Calculated properties

| crystal | symmetry | case | functional | remark | energy of formation [eV] |
|---|---|---|---|---|---|
| Sn2Ge4SeTe5 | Pm | neutral Te vacancy (site 3 of 5), 24-atom cell, from the pure elements | DFT (LDA) | doubtful: it includes the strain energy of another functional's geometry | 1.58 |